ordered SrTe0.25Se0.75 in No. 139 | DFT (PBEsol) | effective mass of electrons: 0.36 mₑ
AlN in Fm-3m, -1% uniaxial strain along [110] | rSCAN | effective mass of electrons: 0.40 mₑ
InO (indium monoxide) in No. 71 | mBJ | effective mass of electrons: 0.23 mₑ
Pb3 Te5 Zn2 in No. 8 | DFT (PBEsol) (remark: doubtful: the gap is so narrow that the bands may be inverted) | effective mass of electrons: 0.29 mₑ
Al1 Bi1 H1 Rb1 in No. 160 | MS2 | effective mass of electrons: 0.09 mₑ
ordered Ga0.5Al0.5N in No. 8, (001) in-plane biaxial strain of -2.4% | GLLB-SC | effective mass of electrons: 0.28 mₑ
Cs1 Ga1 Te2 in No. 40 | WC | effective mass of electrons: 0.79 mₑ
CdI2-type hafnium diselenide, uniaxial ε_[0001] = +3%, ε_⊥ = 0 | vdW-DF2 | effective mass of electrons: 0.57 mₑ
C5H4O3 in No. 14, at 6 gigapascals | r²SCAN+D3(BJ) | effective mass of electrons: 2.24 mₑ
C8H4N2 in No. 14 | HSE06+D3 (remark: doubtful) | effective mass of electrons: 2.63 mₑ
ordered In0.5Ga0.5P0.5As0.5 in No. 25, (001) in-plane biaxial strain of +0.8% | DFT (r2SCAN) | effective mass of electrons: 0.06 mₑ
CaC4O4 (calcium squarate) in No. 141, uniaxial ε_[100] = +1.6%, ε_⊥ = 0 | DFT (PBEsol) | effective mass of electrons: 2.23 mₑ
Bi4 Ge1 S1 Te6 in No. 164 | DFT-LDA | effective mass of electrons: 0.20 mₑ
Sn1 Te4 Y2 in No. 8 | hybrid DFT (HSE06) | effective mass of electrons: 0.35 mₑ
CdB2O4 in I4/m | r²SCAN+D3(BJ) | effective mass of electrons: 0.57 mₑ
dimorphite (tetraarsenic trisulfide), (001) in-plane biaxial strain of +1% | r²SCAN+D3(BJ) | effective mass of electrons: 1.00 mₑ
CsNa2AgO2 in I4/mmm | DFT (r2SCAN) (remark: doubtful) | effective mass of electrons: 0.62 mₑ
O5 Sc2 Sr2 in No. 123, ε_[100] = -2%, uniaxial | hybrid DFT (HSE06) | effective mass of electrons: 0.75 mₑ
Cd4Sn3S2Te5 in Cm | DFT (PBEsol) (remark: doubtful: the gap is so narrow that the bands may be inverted) | effective mass of electrons: 0.23 mₑ
ordered Mg0.2Cd0.8S0.6Se0.4 in No. 160 | DFT (PBEsol) | effective mass of electrons: 0.12 mₑ
Bi1 La1 O6 Pb2 in No. 12 | DFT (r2SCAN) | effective mass of electrons: 0.50 mₑ
Br4 Rb2 S1 in No. 139 | DFT (r2SCAN) | effective mass of electrons: 0.72 mₑ
Ca2MnSbO6 in C2/m | DFT (r2SCAN) (remark: not the ground state) | effective mass of electrons: 1.18 mₑ
orthorhombic perovskite strontium zirconate in No. 62, (100) in-plane biaxial strain of +2% | DFT (PBEsol) | effective mass of electrons: 0.65 mₑ
AsS in C2/c, at 4.5 GPa | rev-vdW-DF2 (remark: doubtful) | effective mass of electrons: 0.45 mₑ
3R-LaCuO2, (10-10) in-plane biaxial strain of -1.6% | r²SCAN+D4 | effective mass of electrons: 0.69 mₑ
Al2 As3 B2 P1 in No. 8 | DFT (PBEsol) | effective mass of electrons: 0.28 mₑ
B4 N3 P1 in No. 38 | DFT (PBEsol) (remark: doubtful: the gap is so narrow that the bands may be inverted) | effective mass of electrons: 0.28 mₑ
ordered Mg0.5Cd0.25Zn0.25Te in No. 8, uniaxial ε_[001] = -1.5%, ε_⊥ = 0 | HLE17 | effective mass of electrons: 0.20 mₑ
Na1 Nb1 Se2 in No. 187 | HISS+SOC | effective mass of electrons: 0.47 mₑ
RbSbTe2 in R3m | vdW-DF2 | effective mass of electrons: 0.14 mₑ
Rb2 Se4 Sn2 Sr1 in No. 12, keeping the Rb2SrSn2S4 lattice | DFT (PBEsol) | effective mass of electrons: 0.26 mₑ